{"compound": "InGa2N3", "space_group": "P3m1", "method": "PBEsol", "a-axis lattice constant [Å]": 3.292, "lattice constant c [Å]": 16.21, "ρ [g/cc]": 6.468, "nearest-neighbor distance averaged over all atoms [Å]": 1.971, "min. Ga–1NN distance [Å]": 1.924, "longest Ga bond length in the first coordination shell [Å]": 1.996}
{"compound": "SnAgCu2", "space_group": "Fm-3m, No. 225", "system": "shear strain of +1.5% between the [110] and [001] directions", "method": "r2SCAN", "nearest-neighbor distance averaged over all atoms [Å]": 2.710, "min. Cu–1NN distance [Å]": 2.709, "longest Cu bond length in the first coordination shell [Å]": 2.751}
{"compound": "Sn2PbBaO6", "space_group": "P4/mmm, No. 123", "method": "PBEsol", "electron band mass [m0]": 0.22}
{"compound": "ordered Ge1.5Si1.5N4", "space_group": "R3, No. 146", "system": "biaxially strained by +0.75% in the (0001) plane", "method": "PBE", "calculated Eg^dir [eV]": 2.742}